DFT results

BaSrInGaAl2 (Imm2) by HSE12 => V/N 28 A^3/atom
chalcopyrite magnesium silicon nitride, +4.5% [110] uniaxial strain by PET-OMat-S (machine-learned potential) => V/N 11 A^3/atom